DFT results

a-HfO2 (6.7 OH/nm²), trimethylindium adsorbed on a full inhibitor layer of (dimethylamino)trimethylsilane (bound by SiMe3(NMe2) + H* → SiC3H9* + C2H7N; 2.5 per nm²), less one molecule per cell,, 1.19 nm² cell
functional: ωB97M-V//r²SCAN+rVV10
remark: not checked against measurements; one patch of a glass that a learned potential made
molecular adsorption energy (negative if bound): -1.32 eV